Calculated properties

optB88-vdW run on barium disilicide (BaSi2) (space group I41/amd, no. 141) finished: density of states within about 0.4 eV of the Fermi energy = 0.320 states/eV per atom
GGA-PBEsol run on karrooite (magnesium dititanate) (space group Cmcm, no. 63), (001)-oriented surface, 15.2 Å film (remark: doubtful: it includes the strain energy of another functional's geometry) finished: surface energy per unit area = 1.31 J m⁻²